amorphous In-Ga-Zn-O (In:Ga:Zn = 4:1:1), In atom (neighbours O at 2.07, 2.11, 2.13, 2.17, 2.19 and 2.47 Å; nearest metal In at 3.23 Å; 5.08 Å from the defect) at an O vacancy with one H 2.0 Å away (charge 0; as H on metal; the missing O was bonded to 3 In and 1 Zn; the metals nearest to the vacant site are In at 1.9 Å, Ga at 1.9 Å, In at 2.5 Å, In at 3.0 Å and Zn at 3.0 Å) / LAK on r²SCAN geometries (remark: not checked against measurements; a learned potential made the glass; the structure isn't a minimum in HSE06; it may ionize in a larger cell; the isotropic part lacks core polarization; this form is never the stable one in HSE06) / isotropic part of the ¹¹⁵In hyperfine tensor: 27.6 MHz / principal ¹¹⁵In hyperfine coupling constant of least magnitude: 26.8 MHz / ¹¹⁵In A-tensor principal value (middle by absolute value): 27.1 MHz / ¹¹⁵In hyperfine interaction along the principal axis of strongest coupling: 28.7 MHz